Relaxed structures from a DFT study of these cases:
- an O vacancy with added H near the interface of monoclinic HfO2(001) on amorphous SiO2
- an O vacancy near the interface of monoclinic HfO2(001) on amorphous SiO2

They can include metastable forms and reference structures, such as a clean host or a free molecule. Learned potentials proposed many of the starting structures, and made any amorphous part.

A periodic cell (HHf50O177Si39, charge +3), relaxed in r2SCAN:
267
Lattice="11.4649 0 0 0.1224 11.5557 0 0 0 26.6217" pbc="T T T"
O 10.485 1.815 0.106
O 0.544 4.051 0.054
O 2.889 8.609 0.11
O 7.939 8.815 0.124
O 3.438 11.284 0.111
O 1.18 6.709 0.212
O 6.123 4.121 0.305
O 2.786 2.253 0.535
O 0.597 9.281 0.523
O 7.45 0.215 0.646
O 9.657 5.265 0.557
Hf 5.678 11.364 0.648
O 5.467 6.952 0.791
Hf 3.548 6.74 0.934
Hf 10 8.988 0.964
Hf 0.779 2.204 1.208
Hf 7.743 4.468 1.216
Hf 9.128 0.759 1.39
Hf 4.705 3.153 1.371
Hf 0.135 5.557 1.569
Hf 2.4 10.064 1.555
Hf 6.822 7.973 1.67
O 1.177 0.275 1.798
O 8.288 2.662 1.811
O 3.582 4.858 1.767
O 5.822 9.693 1.895
O 10.639 7.333 2.027
O 5.465 1.426 2.386
O 10.131 10.665 2.425
O 7.753 6.137 2.47
O 0.909 3.745 2.55
O 3.279 8.322 2.597
O 10.807 1.727 2.743
O 8.609 8.646 2.736
O 6.291 4.008 2.822
O 1.659 6.253 2.845
O 3.836 10.936 2.817
O 8.146 0.532 3.305
O 3.537 2.819 3.27
O 10.334 5.09 3.257
O 1.244 9.701 3.323
O 5.901 7.556 3.522
Hf 0.319 11.519 3.644
Hf 7.127 2.259 3.654
Hf 2.607 4.584 3.68
Hf 9.49 6.935 3.693
Hf 4.821 9.308 3.742
Hf 3.964 1.017 4.028
Hf 10.847 3.318 4.134
Hf 6.321 5.659 4.145
Hf 1.761 7.892 4.137
Hf 8.663 10.271 4.086
O 1.925 0.762 4.43
O 8.84 3.02 4.511
O 4.316 5.375 4.472
O 6.642 10.015 4.463
O 11.216 7.525 4.605
O 5.855 1.268 5.058
O 1.291 3.578 5.124
O 8.21 5.887 5.133
O 10.541 10.493 5.083
O 3.637 8.196 5.193
O 11.121 1.423 5.34
O 6.574 3.736 5.387
O 2.044 6.017 5.424
O 8.923 8.344 5.395
O 4.346 10.657 5.39
O 3.589 1.963 5.977
O 10.483 4.343 5.995
O 1.369 8.877 6.035
O 8.269 11.252 5.956
O 5.957 6.534 6.084
Hf 1.576 1.687 6.263
Hf 8.462 4.03 6.318
Hf 3.936 6.314 6.329
Hf 10.832 8.583 6.34
Hf 6.271 10.93 6.276
Hf 9.885 0.39 6.692
Hf 5.33 2.698 6.697
Hf 0.751 5.018 6.761
Hf 7.694 7.311 6.775
Hf 3.113 9.606 6.768
O 2.064 11.349 7.046
O 8.946 2.206 7.138
O 4.324 4.462 7.131
O 6.672 9.077 7.116
O 11.317 6.822 7.292
O 6.21 1.006 7.684
O 1.642 3.323 7.742
O 10.873 10.245 7.691
O 8.572 5.639 7.798
O 3.994 7.891 7.807
O 0.075 1.274 7.945
O 7.002 3.609 7.991
O 2.434 5.88 8.008
O 4.763 10.492 7.967
O 9.341 8.172 8.055
O 8.844 0.077 8.553
O 4.346 2.406 8.633
O 11.189 4.704 8.706
O 6.644 7.017 8.745
O 2.092 9.277 8.774
Hf 1.025 11.067 8.844
Hf 7.893 1.852 8.888
Hf 3.308 4.115 8.914
Hf 5.662 8.779 8.922
Hf 10.226 6.498 9.078
Hf 4.713 0.547 9.281
Hf 9.369 9.817 9.348
Hf 0.112 2.837 9.355
Hf 7.099 5.168 9.409
Hf 2.465 7.36 9.366
O 2.682 0.311 9.582
O 7.373 9.588 9.692
O 5.051 4.91 9.841
O 9.603 2.439 9.888
O 0.535 7.19 10.028
O 6.564 0.821 10.286
O 2.036 2.985 10.327
O 11.269 10.038 10.276
O 8.952 5.35 10.4
O 0.416 0.929 10.515
O 7.285 3.278 10.544
O 4.231 7.729 10.53
O 2.714 5.478 10.565
O 5.114 10.131 10.554
H 2.784 10.659 10.671
O 9.603 7.925 10.757
O 4.279 1.388 11.213
O 8.966 10.94 11.151
O 11.265 3.707 11.332
Hf 2.255 1.204 11.488
Hf 9.196 3.644 11.604
Hf 4.707 5.833 11.623
O 6.684 6.062 11.557
Hf 7.05 10.492 11.564
O 2.573 10.572 11.644
Hf 6.115 2.182 11.811
Hf 11.408 8.365 11.757
Hf 10.589 0.036 11.866
Hf 1.595 4.425 11.957
Hf 4.051 9.251 12.057
O 2.015 7.947 12.322
O 7.316 8.74 12.326
Hf 8.315 7.059 12.388
O 4.906 3.817 12.482
O 10.932 9.926 12.788
O 7.181 0.67 12.898
O 9.638 1.638 12.86
O 2.516 2.817 12.904
O 7.614 3.074 13.042
O 0.846 0.652 13.103
O 9.434 5.017 13.05
O 3.098 5.558 13.067
O 5.317 10.569 13.057
O 10.456 7.261 13.194
O 4.351 7.625 13.219
O 0.606 5.337 13.359
Si 2.802 7.09 13.517
Si 3.978 3.038 13.607
O 4.779 1.589 13.706
Si 8.23 1.704 13.688
Si 10.617 5.756 13.896
Si 5.04 0.042 14.325
O 8.089 6.981 14.343
O 1.621 9.931 14.272
Si 0.862 11.38 14.508
O 3.86 3.66 15.034
O 2.229 7.469 14.972
O 3.89 11.032 15.076
O 10.804 11.152 15.054
O 8.172 1.683 15.297
O 6.181 0.17 15.421
O 10.564 5.426 15.468
Si 1.569 8.86 15.516
O 8.937 9.211 15.48
O 1.558 0.502 15.743
Si 8.258 7.738 15.758
O 11.476 8.72 15.87
Si 10.32 9.874 15.979
Si 6.869 1.37 16.278
O 5.927 2.696 16.36
O 6.815 7.869 16.431
Si 2.897 11.146 16.356
Si 4.581 3.611 16.495
O 2.399 9.625 16.69
O 4.829 5.163 16.81
O 9.145 6.96 16.882
Si 10.359 5.908 17.03
O 3.491 2.965 17.476
O 0.247 6.639 17.519
O 10.205 10.387 17.48
O 3.479 0.327 17.58
O 4.609 7.728 17.642
O 7.179 0.81 17.745
Si 6.116 8.334 17.804
O 6.344 9.923 17.857
Si 4.245 6.171 17.952
O 2.665 6.002 18.105
O 10.081 4.75 18.16
Si 3.103 1.698 18.395
O 1.532 1.654 18.705
Si 1.26 6.419 18.764
Si 7.028 11.086 18.754
Si 10.068 10.607 19.075
O 6.684 7.72 19.203
O 5.003 5.697 19.289
O 8.473 10.698 19.387
O 10.739 0.396 19.458
O 1.406 7.772 19.61
O 4.033 1.772 19.689
Si 10.745 4.424 19.652
O 0.678 5.242 19.7
Si 0.392 1.485 19.856
O 11.056 2.873 19.917
O 10.778 9.384 19.867
O 5.924 11.358 19.891
Si 6.179 6.459 20.089
O 7.415 5.472 20.34
Si 0.757 8.952 20.481
O 1.818 10.187 20.458
Si 4.831 0.801 20.708
O 9.821 4.876 20.902
O 1.166 1.05 21.233
O 5.881 1.7 21.523
O 5.508 6.834 21.525
O 3.665 0.049 21.577
Si 8.364 5.003 21.561
Si 2.185 11.285 21.61
O 5.256 4.184 21.975
O 0.566 8.5 22.032
O 7.787 3.579 22.148
Si 6.283 2.994 22.376
Si 5.058 5.681 22.571
O 8.332 6.147 22.738
O 1.704 10.631 23.041
O 3.56 5.795 23.105
Si 0.759 9.329 23.406
O 6.073 2.47 23.911
O 6.01 5.778 23.882
Si 7.402 6.547 24.017
O 10.783 9.768 23.982
O 10.128 0.666 24.335
O 7.13 8.114 24.276
O 11.245 2.953 24.413
O 1.707 4.669 24.359
O 8.28 10.382 24.514
O 3.537 1.384 24.595
Si 3.225 5.139 24.551
O 1.357 8.392 24.592
O 10.701 5.465 24.772
Si 9.81 10.733 24.807
Si 4.814 2.395 24.894
O 4.121 3.843 24.961
Si 0.336 4.328 25.058
Si 11.089 1.584 25.201
Si 7.279 9.369 25.29
O 8.129 5.973 25.367
O 1.123 1.05 25.702
O 3.462 6.185 25.71
O 5.94 10.148 25.718
Si 9.682 6.171 25.794
Si 2.762 1.055 25.98
O 10.137 7.683 26.029
Si 1.391 8.191 26.185
O 5.217 1.782 26.374
O 9.971 10.743 26.438

A periodic cell (HHf50O177Si39, net moment 1 μB), relaxed in r2SCAN:
267
Lattice="11.4649 0 0 0.1224 11.5557 0 0 0 26.6217" pbc="T T T"
O 10.486 1.834 0.104
O 0.53 4.079 0.051
O 2.872 8.64 0.089
O 7.929 8.841 0.119
O 3.442 11.317 0.09
O 1.158 6.731 0.197
O 6.137 4.162 0.304
O 2.771 2.292 0.513
O 9.642 5.292 0.537
O 0.58 9.309 0.509
O 7.443 0.249 0.625
Hf 5.668 11.403 0.695
O 5.444 7.01 0.761
Hf 3.533 6.777 0.957
Hf 9.987 9.015 0.979
Hf 0.772 2.23 1.224
Hf 7.748 4.489 1.24
Hf 9.114 0.786 1.403
Hf 4.717 3.19 1.392
Hf 2.398 10.095 1.55
Hf 0.126 5.581 1.584
Hf 6.814 7.984 1.682
O 1.183 0.311 1.776
O 8.298 2.684 1.806
O 3.599 4.892 1.753
O 5.846 9.725 1.892
O 10.623 7.352 2.002
O 5.465 1.442 2.367
O 10.122 10.687 2.399
O 0.906 3.769 2.546
O 7.74 6.161 2.463
O 3.281 8.353 2.565
O 10.805 1.744 2.741
O 8.606 8.665 2.727
O 6.287 4.017 2.825
O 1.674 6.272 2.815
O 3.849 10.965 2.78
O 3.538 2.849 3.243
O 10.325 5.114 3.237
O 8.134 0.555 3.288
O 1.238 9.733 3.272
O 5.881 7.576 3.502
Hf 7.131 2.289 3.691
Hf 2.608 4.614 3.702
Hf 9.485 6.966 3.714
Hf 0.325 11.554 3.656
Hf 4.826 9.345 3.752
Hf 3.964 1.047 4.039
Hf 1.762 7.929 4.129
Hf 8.657 10.297 4.1
Hf 10.85 3.348 4.158
Hf 6.309 5.682 4.177
O 1.928 0.78 4.414
O 8.844 3.036 4.503
O 4.312 5.386 4.475
O 6.644 10.024 4.46
O 11.217 7.555 4.562
O 5.857 1.307 5.04
O 10.539 10.543 5.046
O 1.303 3.625 5.108
O 8.212 5.92 5.118
O 3.636 8.24 5.156
O 11.137 1.46 5.338
O 6.588 3.771 5.391
O 2.05 6.069 5.413
O 8.938 8.379 5.378
O 4.364 10.716 5.355
O 3.587 2.023 5.929
O 1.352 8.962 5.922
O 8.27 11.285 5.935
O 10.488 4.368 5.967
O 5.945 6.576 6.061
Hf 1.579 1.722 6.294
Hf 8.469 4.043 6.35
Hf 10.839 8.61 6.346
Hf 6.271 10.946 6.306
Hf 3.914 6.343 6.38
Hf 9.897 0.406 6.714
Hf 5.311 2.738 6.729
Hf 3.094 9.643 6.745
Hf 0.765 5.05 6.793
Hf 7.688 7.337 6.794
O 2.122 11.431 7.048
O 8.954 2.221 7.13
O 4.345 4.514 7.14
O 6.702 9.11 7.11
O 11.298 6.841 7.228
O 10.868 10.265 7.646
O 6.203 1.033 7.664
O 1.651 3.336 7.726
O 8.564 5.639 7.773
O 3.991 7.946 7.758
O 0.089 1.279 7.946
O 4.773 10.504 7.944
O 7.006 3.615 7.997
O 2.433 5.91 8.037
O 9.335 8.181 8.04
O 8.813 0.069 8.53
O 1.992 9.283 8.507
O 4.299 2.427 8.588
O 11.15 4.693 8.627
O 6.659 7.023 8.691
Hf 7.901 1.862 8.91
Hf 1.07 11.092 8.889
Hf 3.306 4.192 8.983
Hf 5.637 8.783 8.957
Hf 10.217 6.495 9.068
Hf 4.7 0.574 9.294
Hf 0.163 2.872 9.381
Hf 7.096 5.19 9.437
Hf 9.35 9.818 9.363
Hf 2.475 7.542 9.451
O 2.708 0.226 9.663
O 7.354 9.523 9.749
O 5.085 4.896 9.849
O 9.628 2.438 9.864
O 0.509 7.091 9.908
O 11.232 10.084 10.198
O 6.591 0.816 10.262
O 2.038 3.111 10.327
O 8.961 5.353 10.403
O 4.4 7.694 10.366
O 0.422 0.981 10.522
O 7.318 3.279 10.538
O 5.076 10.213 10.542
O 2.799 5.567 10.623
O 9.657 7.89 10.738
O 4.316 1.482 11.147
O 2.067 8.854 11.102
O 8.962 10.916 11.159
O 11.264 3.853 11.268
Hf 2.292 1.164 11.526
O 6.712 6.116 11.522
Hf 9.219 3.617 11.587
Hf 4.701 5.952 11.587
Hf 7.036 10.434 11.626
Hf 0.088 8.219 11.699
Hf 6.135 2.17 11.808
Hf 10.764 11.491 11.823
Hf 3.719 9.636 11.925
Hf 1.567 4.56 12.051
Hf 8.402 7.018 12.396
O 7.526 8.754 12.418
O 5.005 3.829 12.451
O 1.448 6.863 12.551
H 3.195 11.358 12.637
O 11.042 9.806 12.726
O 9.68 1.609 12.812
O 7.226 0.637 12.897
O 2.552 2.884 12.877
O 7.641 3.036 13.037
O 3.933 7.859 12.973
O 0.803 0.609 13.102
O 9.363 4.916 13.102
O 5.409 10.556 13.079
O 3.344 5.463 13.237
O 10.477 7.058 13.183
Si 4.017 3.101 13.544
Si 8.283 1.671 13.647
Si 2.717 6.934 13.55
O 4.837 1.626 13.667
O 0.491 4.775 13.675
Si 10.595 5.572 13.948
O 1.693 9.839 14.225
Si 5.06 0.07 14.273
O 8.081 6.917 14.38
Si 0.882 11.289 14.452
O 3.92 3.587 15.04
O 10.826 11.049 15.01
O 2.3 7.396 15.053
O 3.952 11.065 15.118
O 8.234 1.665 15.273
O 6.185 0.216 15.41
Si 1.64 8.801 15.507
O 8.971 9.144 15.511
O 10.411 5.389 15.552
O 1.538 0.411 15.721
Si 8.245 7.692 15.766
O 11.545 8.672 15.884
Si 10.366 9.8 15.96
Si 6.922 1.383 16.236
Si 2.915 11.126 16.336
O 6.018 2.733 16.406
O 6.79 7.882 16.422
Si 4.635 3.596 16.474
O 2.451 9.595 16.678
O 4.829 5.162 16.804
O 9.072 6.958 16.984
Si 10.276 5.888 17.081
O 3.554 2.961 17.485
O 10.258 10.352 17.46
O 3.413 0.311 17.614
O 0.186 6.597 17.563
O 7.23 0.802 17.712
O 4.59 7.72 17.657
Si 6.098 8.336 17.791
Si 4.228 6.157 17.937
O 6.322 9.925 17.873
O 2.646 5.985 18.111
O 10.023 4.733 18.235
Si 3.098 1.711 18.382
O 1.522 1.749 18.703
Si 7.051 11.097 18.718
Si 1.235 6.384 18.768
Si 10.092 10.598 19.037
O 6.667 7.72 19.196
O 4.985 5.688 19.285
O 10.764 0.391 19.423
O 8.495 10.688 19.353
O 1.389 7.736 19.623
O 4.007 1.766 19.7
Si 10.723 4.412 19.696
O 0.673 5.206 19.724
Si 0.395 1.495 19.844
O 10.787 9.389 19.87
O 5.971 11.404 19.879
O 11.02 2.858 19.983
Si 6.159 6.46 20.075
O 7.402 5.48 20.338
O 1.84 10.157 20.446
Si 0.76 8.937 20.476
Si 4.841 0.809 20.693
O 9.815 4.888 20.953
O 1.188 1.028 21.202
O 5.861 1.728 21.528
O 5.487 6.847 21.51
O 3.689 0.021 21.558
Si 8.343 5.034 21.575
Si 2.206 11.265 21.587
O 5.232 4.208 21.982
O 0.562 8.501 22.03
O 7.762 3.612 22.163
Si 6.26 3.02 22.387
Si 5.037 5.709 22.574
O 8.301 6.202 22.723
O 1.717 10.626 23.02
O 3.541 5.834 23.106
Si 0.749 9.343 23.4
O 6.063 2.496 23.917
O 5.997 5.818 23.874
O 10.773 9.811 23.942
Si 7.383 6.6 24.017
O 10.117 0.696 24.329
O 7.095 8.162 24.273
O 11.235 2.977 24.414
O 1.693 4.69 24.353
O 8.272 10.402 24.499
O 3.53 1.427 24.588
Si 3.206 5.178 24.56
O 1.334 8.41 24.585
O 10.689 5.489 24.759
Si 9.801 10.758 24.8
Si 4.803 2.434 24.907
O 4.122 3.888 24.934
Si 0.322 4.355 25.064
Si 11.085 1.604 25.204
O 8.126 6.018 25.342
Si 7.262 9.414 25.306
O 1.12 1.057 25.665
O 3.439 6.223 25.712
O 5.93 10.201 25.723
Si 9.677 6.208 25.788
Si 2.754 1.087 25.976
O 10.127 7.721 26.002
Si 1.372 8.215 26.186
O 5.209 1.829 26.377
O 9.968 10.76 26.419

A periodic cell (HHf50O177Si39, charge +2, net moment 1 μB), relaxed in r2SCAN:
267
Lattice="11.4649 0 0 0.1224 11.5557 0 0 0 26.6217" pbc="T T T"
O 0.545 4.052 0.044
O 10.483 1.815 0.095
O 2.883 8.609 0.109
O 7.937 8.819 0.125
O 3.438 11.281 0.106
O 1.167 6.71 0.201
O 6.117 4.124 0.291
O 2.779 2.253 0.524
O 0.592 9.284 0.52
O 7.449 0.218 0.631
O 9.663 5.263 0.558
Hf 5.676 11.369 0.656
O 5.451 6.96 0.795
Hf 3.534 6.741 0.952
Hf 9.995 8.992 0.969
Hf 0.774 2.204 1.205
Hf 7.736 4.472 1.207
Hf 9.122 0.764 1.387
Hf 4.704 3.155 1.371
Hf 0.132 5.558 1.57
Hf 2.397 10.065 1.558
Hf 6.814 7.974 1.673
O 1.177 0.279 1.79
O 8.285 2.666 1.794
O 3.578 4.853 1.757
O 5.822 9.7 1.893
O 10.634 7.336 2.018
O 5.461 1.422 2.373
O 10.124 10.668 2.412
O 0.905 3.747 2.538
O 7.747 6.139 2.458
O 3.278 8.327 2.594
O 10.801 1.727 2.731
O 8.605 8.648 2.733
O 6.285 4.007 2.807
O 1.669 6.259 2.826
O 3.833 10.937 2.814
O 8.14 0.537 3.293
O 3.538 2.821 3.262
O 10.336 5.098 3.251
O 1.239 9.706 3.313
O 5.899 7.563 3.519
Hf 0.315 11.525 3.644
Hf 7.12 2.264 3.654
Hf 2.603 4.586 3.68
Hf 9.487 6.942 3.697
Hf 4.819 9.315 3.751
Hf 3.957 1.02 4.032
Hf 10.84 3.32 4.129
Hf 6.316 5.661 4.142
Hf 1.759 7.898 4.14
Hf 8.654 10.277 4.088
O 1.919 0.761 4.422
O 8.832 3.026 4.492
O 4.312 5.384 4.455
O 6.637 10.02 4.46
O 11.213 7.534 4.592
O 5.849 1.276 5.045
O 1.285 3.585 5.102
O 8.206 5.895 5.117
O 10.537 10.503 5.071
O 3.634 8.206 5.188
O 11.117 1.429 5.327
O 6.569 3.744 5.371
O 2.042 6.025 5.405
O 8.922 8.351 5.39
O 4.345 10.665 5.392
O 8.264 11.255 5.944
O 3.58 1.967 5.962
O 10.472 4.345 5.971
O 1.365 8.886 6.022
O 5.952 6.54 6.068
Hf 1.567 1.689 6.268
Hf 8.453 4.032 6.314
Hf 3.93 6.318 6.329
Hf 10.828 8.589 6.345
Hf 6.265 10.935 6.288
Hf 9.884 0.39 6.693
Hf 5.318 2.707 6.696
Hf 0.739 5.023 6.747
Hf 7.684 7.319 6.776
Hf 3.105 9.609 6.782
O 2.071 11.359 7.049
O 8.934 2.203 7.111
O 4.316 4.47 7.108
O 6.669 9.087 7.114
O 11.306 6.828 7.269
O 6.198 1.01 7.669
O 1.625 3.331 7.703
O 10.872 10.245 7.685
O 8.559 5.642 7.776
O 3.994 7.888 7.797
O 0.07 1.267 7.929
O 6.994 3.612 7.971
O 2.417 5.885 7.99
O 4.759 10.495 7.977
O 9.336 8.172 8.054
O 8.827 0.07 8.532
O 4.34 2.415 8.611
O 11.168 4.708 8.652
O 6.633 7.025 8.72
O 2.085 9.271 8.754
Hf 7.879 1.853 8.875
Hf 3.295 4.134 8.919
Hf 5.649 8.788 8.933
Hf 1.036 11.075 8.866
Hf 10.223 6.495 9.072
Hf 4.691 0.57 9.301
Hf 0.107 2.849 9.339
Hf 9.37 9.823 9.348
Hf 7.085 5.178 9.398
Hf 2.455 7.348 9.372
O 2.68 0.299 9.605
O 7.375 9.565 9.701
O 9.585 2.438 9.842
O 5.052 4.914 9.82
O 0.522 7.198 10
O 2.058 2.995 10.242
O 6.574 0.816 10.271
O 11.271 10.035 10.269
O 8.931 5.365 10.378
O 0.393 0.941 10.503
O 7.281 3.285 10.521
O 4.222 7.758 10.512
O 2.725 5.473 10.56
O 5.122 10.146 10.566
H 2.78 10.793 10.718
O 9.6 7.909 10.768
O 8.973 10.943 11.135
O 4.293 1.442 11.212
O 11.204 3.775 11.23
Hf 2.215 1.313 11.544
O 6.673 6.102 11.526
Hf 9.193 3.644 11.566
Hf 4.679 5.839 11.605
Hf 7.061 10.479 11.573
O 2.557 10.607 11.687
Hf 6.127 2.175 11.796
Hf 11.405 8.345 11.761
Hf 10.604 0.03 11.864
Hf 1.578 4.29 11.988
Hf 4.022 9.289 12.044
O 1.998 7.939 12.3
Hf 8.321 7.034 12.376
O 7.367 8.749 12.357
O 4.984 3.87 12.467
O 9.646 1.643 12.83
O 10.915 9.903 12.784
O 7.207 0.641 12.892
O 2.658 2.807 13.008
O 7.619 3.059 13.035
O 9.391 5.015 13.033
O 0.783 0.664 13.148
O 3.088 5.555 13.056
O 5.315 10.581 13.071
O 10.538 7.184 13.198
O 4.332 7.648 13.2
O 0.567 5.098 13.452
Si 2.796 7.084 13.488
Si 4.111 3.103 13.635
O 4.935 1.658 13.724
Si 8.244 1.692 13.666
Si 10.613 5.67 13.9
Si 5.071 0.085 14.313
O 8.105 6.967 14.346
O 1.604 9.938 14.274
Si 0.82 11.374 14.527
O 2.206 7.457 14.942
O 4.06 3.773 15.047
O 3.848 11.211 15.032
O 10.76 11.125 15.061
O 8.19 1.652 15.279
O 6.186 0.134 15.449
O 10.491 5.38 15.484
Si 1.585 8.856 15.502
O 8.943 9.178 15.508
O 1.479 0.462 15.808
Si 8.257 7.709 15.764
O 11.507 8.733 15.928
Si 10.317 9.855 16.001
Si 6.913 1.329 16.281
Si 2.887 11.16 16.337
O 5.992 2.661 16.439
O 6.81 7.845 16.439
Si 4.667 3.604 16.54
O 2.489 9.601 16.636
O 9.128 6.941 16.914
O 4.927 5.125 16.969
Si 10.331 5.873 17.035
O 3.502 2.929 17.417
O 0.236 6.589 17.509
O 10.182 10.378 17.5
O 3.448 0.299 17.601
O 7.255 0.759 17.741
O 4.615 7.708 17.68
Si 6.126 8.309 17.818
O 6.365 9.896 17.884
Si 4.247 6.16 18.025
O 2.662 5.974 18.1
O 10.058 4.727 18.184
Si 3.099 1.696 18.375
O 1.531 1.695 18.709
Si 1.251 6.391 18.751
Si 7.056 11.065 18.764
Si 10.073 10.598 19.091
O 6.696 7.7 19.222
O 4.928 5.751 19.424
O 8.484 10.677 19.437
O 10.752 0.387 19.457
O 1.4 7.752 19.59
O 4.036 1.784 19.668
Si 10.734 4.413 19.668
O 0.671 5.226 19.706
Si 0.396 1.486 19.856
O 11.041 2.863 19.95
O 10.79 9.377 19.88
O 5.939 11.377 19.881
Si 6.176 6.474 20.145
O 7.399 5.461 20.362
O 1.836 10.166 20.449
Si 0.772 8.934 20.475
Si 4.834 0.814 20.687
O 9.816 4.877 20.921
O 1.177 1.035 21.224
O 5.868 1.72 21.514
O 3.674 0.048 21.553
Si 8.358 4.997 21.58
O 5.566 6.867 21.604
Si 2.197 11.271 21.595
O 5.263 4.206 21.995
O 0.589 8.483 22.028
O 7.787 3.57 22.162
Si 6.276 3 22.383
Si 5.069 5.696 22.612
O 8.322 6.136 22.761
O 1.719 10.62 23.028
O 3.564 5.818 23.118
Si 0.767 9.324 23.398
O 6.063 2.465 23.911
O 6.008 5.763 23.932
Si 7.397 6.543 24.044
O 10.787 9.773 23.956
O 10.126 0.665 24.325
O 1.694 4.686 24.343
O 7.124 8.111 24.285
O 11.251 2.95 24.404
O 8.283 10.372 24.502
O 3.53 1.379 24.589
Si 3.213 5.147 24.557
O 1.356 8.395 24.591
O 10.687 5.458 24.766
Si 9.813 10.728 24.797
Si 4.802 2.395 24.893
O 4.104 3.84 24.943
Si 0.331 4.329 25.052
Si 11.089 1.58 25.194
Si 7.278 9.374 25.294
O 8.126 5.975 25.392
O 1.12 1.039 25.688
O 3.452 6.179 25.724
O 5.94 10.157 25.714
Si 9.686 6.174 25.801
Si 2.757 1.05 25.977
O 10.135 7.689 26.019
Si 1.385 8.194 26.186
O 5.209 1.785 26.369
O 9.975 10.739 26.424
